Simulation summary

With HSE06-D3(BJ)//r2SCAN+rVV10, we obtain for (dimethylamino)trimethylsilane adsorbed on amorphous SiO2 with 4.1 OH per nm² (1.45 nm² cell) (remark: not checked against measurements; one patch of a glass that a learned potential made; the slab has a lower form) an energy of molecular adsorption, with negative values meaning bound of -1.18 eV.